formula & space group & theory & electron effective mass [m₀] \\
\hline
trigonal In$_{2}$ZrS$_{5}$ & P$\bar{3}$m1, trigonal & HSE06 with spin-orbit coupling where it matters, over all directions & 0.44 \\